{"compound": "Ge₆SiC", "space_group": "P3m1, No. 156", "system": "(0001)-plane biaxial strain: +0.75%", "method": "r2SCAN", "lowest optical phonon at the zone centre (negative if imaginary) [cm⁻¹]": 56.52}
{"compound": "B2 BaTe", "system": "-1.5% biaxial strain in (001), no Poisson relaxation", "method": "PBEsol", "lowest optical phonon at the zone centre (negative if imaginary) [cm⁻¹]": 78.64}
{"compound": "MgRuCuSn", "space_group": "F-43m, No. 216", "method": "BEEF-vdW", "lowest optical phonon at the zone centre (negative if imaginary) [cm⁻¹]": 112.4}
{"compound": "ordered HgSe₀.₄Te₀.₆", "space_group": "R3m, No. 160", "system": "uniaxial strain ε = -0.75% along [1-100]", "method": "r2SCAN", "lowest optical phonon at the zone centre (negative if imaginary) [cm⁻¹]": 15.18}
{"compound": "BeAl2Te3Se", "space_group": "P1", "system": "-3% uniaxial strain along [100]", "method": "r2SCAN", "lowest optical phonon at the zone centre (negative if imaginary) [cm⁻¹]": 77.35, "mean electronic relative permittivity": 6.826, "long-wavelength refractive index (mean over directions)": 2.613}
{"compound": "B₃GaAlSb₅", "space_group": "R3m, No. 160", "method": "PBEsol", "lowest optical phonon at the zone centre (negative if imaginary) [cm⁻¹]": 38.30}
{"compound": "Rb₃LaBr₆", "space_group": "R-3, No. 148", "method": "PBEsol", "lowest optical phonon at the zone centre (negative if imaginary) [cm⁻¹]": 37.06, "mean electronic relative permittivity": 2.708, "long-wavelength refractive index (mean over directions)": 1.645, "birefringence (extraordinary less ordinary index)": 0.027}
{"compound": "Cd₅S₂Se₂Te", "space_group": "R3m, No. 160", "method": "PBEsol", "lowest optical phonon at the zone centre (negative if imaginary) [cm⁻¹]": 39.61}